Simulation summary

* diamond-cubic germanium (space group Fd-3m), interstitial C, at the measured lattice, charge +1, spin 1/2, about C2v symmetry, nucleus: Ge with 4 Ge at 2.43 to 2.45 Å, 5.54 Å from the atom with the most spin, mean of 4 alike: PBEsol on HSE06 geometries (remark: the isotropic part lacks core polarization) isotropic ⁷³Ge hyperfine constant -4.24 MHz, anisotropic ⁷³Ge hyperfine coupling constant b (A∥ = a + 2b) -0.63 MHz
* α-quartz germanium oxide, substitutional F impurity at the O site complexed with an O monovacancy, charge 0, spin 1/2, about C1 symmetry, nucleus: Ge with 3 O at 1.78 to 1.79 Å, with the most spin: r2SCAN on HSE06 geometries (remark: this charge is never the stable one; the isotropic part lacks core polarization) isotropic ⁷³Ge hyperfine constant -531 MHz, anisotropic ⁷³Ge hyperfine coupling constant b (A∥ = a + 2b) -11.5 MHz